First-principles data

HgLi2Sn in No. 225 by PBEsol with the coupling to phonons => Sommerfeld coefficient 5.63 mJ/(mol K²)
BBeIr2Lu in No. 107, element: Ir by PBEsol, harmonic => lowest non-acoustic phonon frequency at Γ using the PBEsol functional (negative values denote imaginary modes) 103 cm⁻¹, highest Γ-point phonon frequency without LO-TO splitting (PBEsol) 548 cm⁻¹, minimum phonon wavenumber over wave vectors that double the unit cell (DFT-PBEsol, negative when imaginary) 61 cm⁻¹, largest imaginary phonon frequency from PBEsol (shown as negative, 0 if none) 0 cm⁻¹, maximum lattice vibrational frequency at the PBEsol level 571 cm⁻¹, average phonon wavenumber in GGA-PBEsol 274 cm⁻¹
In3P4H3 in P63mc by HSE06 hybrid DFT => formation energy -0.16 eV/atom
strontium digermanide (SrGe2) in No. 164 by DFT (PBEsol) => phonon-limited TCR at 300 K 0.36 % per K
elpasolite Rb2KGaF6 in Fm-3m by r2SCAN+rVV10 => formation energy -3.11 eV/atom
Ba15SrTi16O48 in Imm2 by r2SCAN+rVV10 => formation energy -3.49 eV/atom
BaCaCl8 in No. 12 by HSE06 hybrid DFT => calculated direct band gap 4.23 eV
Na2Ca5I12 in C2/m by r2SCAN meta-GGA => formation energy -1.76 eV/atom
InTh2 in No. 140 by r2SCAN meta-GGA => logarithmic average phonon frequency ω_log in r2SCAN 7.7 meV, r2SCAN London penetration depth λL in the clean limit 68 nm, ξ_clean (r²SCAN) 1946 nm, λ⟨ω²⟩ 34 meV²
KTaB2O6 in Pmc21 by DFT (PBEsol) (remark: without LO-TO splitting) => highest phonon wavenumber at q = 0 (without LO–TO splitting) 1504 cm⁻¹
GaBr2O4(ClO2) in P21/m by r2SCAN meta-GGA => low-frequency dielectric constant 4.4
TlSb in Fm-3m, wavelength: 633, thickness: 10 by r2SCAN meta-GGA => minimum plasma energy over polarizations 8.68 eV, R at 633 nm 88 %, Q_LSP (−ε′/ε″) at 633 nm 2.48, lightness in CIE L*a*b* colour space 96, CIELAB a* 0.00, CIE b* -1